Computed values

GGA-PBEsol gives the monoclinic W3Ge2Si4 (010) surface (C2/m) (4.6 Å thick film) an electronic density of states near the Fermi level (within about 0.2 eV) of 0.523 states/eV per atom.
SevenNet-l3i5 (machine-learned potential) predicts that Hf substituting for Sc in ScTaB4 (Pmmm) (1 in 4) has a substitution energy E_sub of -0.14 eV.
GGA-PBEsol gives neutral V_Ag in orthorhombic AgAlSeTe (I2_12_12_1) (supercell of 32 atoms) (remark: doubtful) a total spin moment ms of the cell of 0.012 μ_B and a largest atomic spin magnetic moment of 0.001 μ_B.
GGA-PBEsol predicts that monoclinic ruthenium nickel silicide RuNiSi2 (P2_1) has a compression modulus of 232 GPa.
AM05 gives the orthorhombic cobalt copper silicide CoCuSi2 (010) surface (Pmc2_1) (11.3 Å thick film) an electronic density of states near the Fermi level (within about 0.2 eV) of 0.498 states/eV per atom.
GGA-PBE predicts that the tetragonal hafnium titanium nitride HfTi3N4 (110) surface (P4/mmm) (10.9 Å thick film) has an electronic density of states near the Fermi level (within about 0.2 eV) of 0.401 states/eV per atom.
SevenNet-0 (machine-learned potential) gives the (100) surface of In3PAsSb (Imm2) (11.1 Å film) an E_surf of 0.37 J/m^2.
PET-OMAD-S (machine-learned potential) gives tetragonal indium aluminum phosphide In4AlP5 (I-4) a volume of 24.3 A^3/atom.
PBE+D3 gives monoclinic In3AlGa2Zn3O12 (Cm) (remark: doubtful) a harmonic average of the effective mass of holes over crystal directions of 1.406 m_0.
PBE0 gives Mg_In in hexagonal indium gallium sulfide InGaS2 (P-6m2) (1 in every 8 substituted) a calculated largest eigenvalue gap in the neighborhood of the Fermi level of 1.541 eV and a calculated HOMO-LUMO energy gap ΔEHL of 0.000 eV.
GGA-PBEsol predicts that a thin (001)-oriented layer of zirconium antimonide ZrSb (thickness of about 8 Å, with substitution of the outermost Sb by Ga) has an electronic density of states near the Fermi level (within about 0.2 eV) of 0.688 states/eV per atom.
PET-OMAD-S+D3(BJ) (machine-learned potential) gives an isolated sheet of rhombohedral In2SeS (R3m) (number of layers: 3) a cleaving energy of 0.51 J/m^2.
r²SCAN predicts that neutral F_i in monoclinic SnSi4C5 (Cm) (30-site supercell, all Δμ = 0 relative to the elemental phases) (remark: doubtful: it includes the strain energy of another functional's geometry) has an E_form of 1.30 eV.
SCAN gives a thin (010)-oriented layer of SiO2 (~9 Å thick) a calculated direct gap Eg,dir of 2.094 eV.
GGA-PBE predicts that Ta2V2CN3 (Fmm2) has an enthalpy of formation of -0.88 eV per atom.
r²SCAN gives VTaO4 (I-4m2) a net spin moment of 0.33 Bohr magnetons per atom.